| compound | theory | work of separation [J/m²] | shortest distance across [Å] | interface dipole [eV] |
|---|---|---|---|---|
| tetragonal BaTiO₃(100) deposited on Pb₂OClF(010) | r²SCAN+rVV10 | 0.555 | 2.47 | -0.00745 |
| tetragonal GeO₂(100) deposited on LuNbO₄(010) | r²SCAN+rVV10 | 0.238 | 2.66 | -0.0418 |